First-principles data

According to DFT-PBEsol, Pd4Pt4Zn3 intermetallic (Cm) has an energy of formation of -0.32 eV per atom.
According to DFT-PBEsol, Ca3Au4Ge2 (C2/m) has an energy of formation of -0.71 eV per atom.
According to TM, MgSc5Ir4 intermetallic (P4/mmm) (remark: doubtful: it includes the strain energy of another functional's geometry) has an energy of formation of -0.77 eV per atom.
At the DFT-HSE06 level, Nb5S2 (I4/mmm) (remark: doubtful: it includes the strain energy of another functional's geometry) shows an energy of formation of -0.66 eV per atom.
According to DFT-HSE06, indium bismuth antimonide (In4BiSb3) (I4mm) (remark: doubtful: it includes the strain energy of another functional's geometry) has an energy of formation of 0.00 eV per atom.
According to DFT-r2SCAN, IrS2 (Pa-3) has an energy of formation of -0.42 eV per atom. Experiment gives IrS2 (Pnma) a formation enthalpy of -34.6 kcal/mol (298 K).
At the r²SCAN+rVV10 level, MgSc3Ni2 intermetallic (P4/mmm) shows an energy of formation of -0.35 eV per atom.
At the DFT-HSE06 level, Ta3WCu4Al4 intermetallic (Cm) shows an energy of formation of -0.23 eV per atom.
According to SevenNet-0 (machine-learned potential), YTaN2O (Pmc2_1) has an energy of formation of -1.97 eV per atom.
At the DFT-r2SCAN level, HfPd2Cu (I4/mmm) shows an energy of formation of -0.65 eV per atom.
At the DFT-HSE06 level, LaRh2SbAs (P4/nmm) (remark: doubtful: it includes the strain energy of another functional's geometry) shows an energy of formation of -1.20 eV per atom.
According to r²SCAN+SOC, Hf3ZrMo4Si4 (Pm) (remark: doubtful: it includes the strain energy of another functional's geometry) has an energy of formation of -0.75 eV per atom.